yttrium sesquiselenide (Fddd), (001) facet, terminated by YSe2 over Y2Se2 by r²SCAN+rVV10 => mean in-plane tensile surface stress 0.0 N/m
TiS3 (P21/m), (10-1) surface, ending in half a plane of S over Ti, half a plane of S and S by r²SCAN+rVV10 => mean in-plane tensile surface stress 0.2 N/m
Cs3HgBr5 (Pnma), (011) facet, terminated by Br over Br and Hg by r²SCAN+rVV10 => mean in-plane tensile surface stress 0.1 N/m
SmAu2Al2 (P4/nmm), (112) surface, ending in AuAl over Sm2Au2Al2 by DFT (r2SCAN) => mean in-plane tensile surface stress 1.0 N/m